r2SCAN+D3(BJ) predicts that indium dibromide (InBr2) (C2/m, #12) (remark: without LO-TO splitting) has a highest-frequency Γ mode without LO–TO splitting of 245 cm⁻¹.
PET-OMat-S (machine-learned potential) predicts that Co2ZrGe2 (I4/mmm, #139) (ε_biax = +1.6% in the (110) plane) (remark: without LO-TO splitting) has a highest-frequency Γ mode without LO–TO splitting of 319 cm⁻¹.
r2SCAN+D3(BJ) gives Sc2InGaO6 (P-3m1) (remark: without LO-TO splitting) a highest-frequency Γ mode without LO–TO splitting of 670 cm⁻¹.
HISS gives CsKCaBrI3 (Imm2, #44) (remark: without LO-TO splitting) a highest-frequency Γ mode without LO–TO splitting of 221 cm⁻¹.
SevenNet-l3i5 (machine-learned potential) predicts that Na2MgZrTe4 (P2/m, #10) (remark: without LO-TO splitting) has a highest-frequency Γ mode without LO–TO splitting of 197 cm⁻¹.
HISS gives Ca2RhCuGa (Imm2, #44) (remark: without LO-TO splitting) a highest-frequency Γ mode without LO–TO splitting of 236 cm⁻¹.
DFT-PBEsol predicts that In7P2As2Sb3 (R3m, #160) (remark: without LO-TO splitting) has a highest-frequency Γ mode without LO–TO splitting of 296 cm⁻¹.
PET-OMat-S+D3(BJ) (machine-learned potential) predicts that Ga3Al2As4Sb (R3m, #160) (remark: without LO-TO splitting) has a highest-frequency Γ mode without LO–TO splitting of 368 cm⁻¹.
MACE-MPA-0 (machine-learned potential) gives Ba2SrMn2O8 (R-3m, #166) (ε_biax = +0.75% in the (0001) plane) (remark: without LO-TO splitting) a highest-frequency Γ mode without LO–TO splitting of 839 cm⁻¹.
rigid-ion Morse (force field) predicts that Sr3Sc4O9 (R3, #146) (remark: doubtful; without LO-TO splitting) has a highest-frequency Γ mode without LO–TO splitting of 811 cm⁻¹.
PET-OMat-S+D3(BJ) (machine-learned potential) predicts that LuGaTe3 (Cmc21, #36) (at the lattice parameters of ScGaTe3) (remark: without LO-TO splitting) has a highest-frequency Γ mode without LO–TO splitting of 225 cm⁻¹.
SevenNet-0 (machine-learned potential) gives Fe7Pt (Im-3m) (on the lattice of Fe7Ni) (remark: without LO-TO splitting) a highest-frequency Γ mode without LO–TO splitting of 278 cm⁻¹.
DFT-PBEsol gives Mo4Pt (R-3m) (remark: without LO-TO splitting) a highest-frequency Γ mode without LO–TO splitting of 240 cm⁻¹.
DFT (LDA) gives RbAlPH (P63mc, #186) (+3% (0001) biaxial strain, out-of-plane dimension fixed) (remark: without LO-TO splitting) a highest-frequency Γ mode without LO–TO splitting of 1646 cm⁻¹.
MACE-MPA-0 (machine-learned potential) predicts that W2Cr3Fe (Amm2, #38) (at the lattice parameters of W2Cr3Mo) (remark: without LO-TO splitting) has a highest-frequency Γ mode without LO–TO splitting of 249 cm⁻¹.
DFT (LDA) gives Ca2HfS4 (I4/mmm, #139) (remark: without LO-TO splitting) a highest-frequency Γ mode without LO–TO splitting of 441 cm⁻¹.